Calculated properties

When IrTe2 in P-3m1 (r2SCAN structure) is calculated with HSE06 (remark: without dispersion, so weakly bound layers or chains may lie too far apart), the ⟨v<sub>F</sub>⟩ is 7.45 ×10⁵ m/s. When interstitial H in amorphous Ga-Zn-O with an Ga/Zn atomic ratio of 5/1 (average of all samples) is calculated with HSE06 (relaxed in HSE06) + transition-state theory with r2SCAN prefactors (remark: a learned potential made the glass; the activation energy is too high, to judge by measurements), the log10 of the defect diffusivity in cm²/s, charge +1, 100 °C is -19.3, the log10 of the defect diffusivity in cm²/s, charge +1, 200 °C is -15.5, the log10 of the defect diffusivity in cm²/s, charge +1, 300 °C is -13.0 and the log10 of the defect diffusivity in cm²/s, charge +1, 400 °C is -11.3. When H at the Σ11 [1-10] symmetric tilt grain boundary with (113) boundary plane in fcc Cu (boundary loaded with 1.18 solute atoms per nm²) is calculated with RPBE (remark: the same calculation in r2SCAN missed its lab check), the E<sub>seg</sub> at the most stable site (reference: most stable site in bulk Cu, negative = bound) is -0.08 eV. We ran ωB97M-V/SMD//B3LYP-D4 on the aqueous reaction H3PO4 + Si(OH)3(OSiF2(OSi(OH)3)) → SiF2(OSi(OH)3)(OP(O)(OH)2) + Si(OH)4 (in pure water, 1 M undissociated molecules, continuum solvation only) (remark: checked against only a few measurements) and found that its Δ<sub>r</sub>G(25 °C) is 15.6 kJ/mol and its electronic reaction energy ΔE is 21.2 kJ/mol. When a Sc atom occupying a Ga lattice site (Sc<sub>Ga</sub>) in α-gallium mononitride (neutral defect, directionally averaged) is calculated with r2SCAN + T-matrix and Boltzmann transport (remark: this method missed its lab check), the phonon thermal conductivity at 300 K and a defect density of 1 × 10¹⁷ cm⁻³ is 240 W/(m·K), the lattice thermal conductivity (LTC) with 1 × 10^18 defects/cm^3 at T = 300 K is 239 W/(m·K), the κ<sub>L</sub> at 300 K with 1 × 10¹⁹ defects/cm³ is 230 W/(m·K), the lattice thermal conductivity κ<sub>L</sub> (300 K, 1e20 defects/cm³) is 174 W/(m·K) and the k<sub>L</sub> (300 K, defect conc. 1e21 cm⁻³) is 71.3 W/(m·K). We ran r2SCAN-D4//ωB97X-D3(BJ) on the gas-phase ion-pair formation e⁻ + MoCp2F → MoCp2⁺ + F⁻ + e⁻ (remark: not checked against measurements) and found that its reaction threshold energy from thermochemistry at 0 K is 7.17 eV. When gaseous Sn(OH)(dmap) (name: (1-dimethylamino-2-propoxo)(hydroxo)tin) is calculated with ωB97M-V//ωB97X-D3(BJ) (remark: not checked against measurements), the vertical IP is 8.29 eV and the IE_ad is 7.84 eV. When solid Ti(C11H20N3)(iPr-guan)(NMe2)2 (C11H20N3 has SMILES CC(C)(C)n1ccn(C(C)(C)C)c1=[N-]) (molecular lattice, space group P212121, primitive-cell Z = 4) is calculated with r2SCAN-D4//rev-vdW-DF2 (remark: the same calculation in rev-vdW-DF2 missed its lab check on differences between like compounds), the electronic sublimation energy (no vibrational corrections) is 127.9 kJ/mol, the latent heat of sublimation at 298 K, estimated by subtracting 2RT from the static energy is 122.9 kJ/mol and the van der Waals (D4) contribution to the static-lattice sublimation energy is 94.3 kJ/mol.